Calculated properties

Q: What does transition-state theory on ωB97M-V//r2SCAN+rVV10 (no better than guessing on published processes) give for the initial uptake of tricarbonyl(trimethylenemethane)ruthenium with no inhibitor on Si(110) bearing one H per top Si atom, paired against amorphous SiO2 with an OH coverage of 4.1 nm⁻² (precursor at 10 Pa) (remark: r2SCAN+rVV10 missed its lab check on sticking probabilities; first steps on ideal surfaces, not a film's selectivity; one patch of a glass that a learned potential made; the limits are for a further step that takes 1 s or no time; the reference surface relaxed to a lower form; the slab has a lower form; this approach missed its lab check on selectivity)?
A: The lower bound of the common logarithm of the ratio of the uptake rate on H-terminated Si(110) to that on SiO2 at 350 °C is -7.8 and the upper limit of the common logarithm of the uptake rate on H-passivated Si(110) relative to SiO2 at 350 °C is -5.0.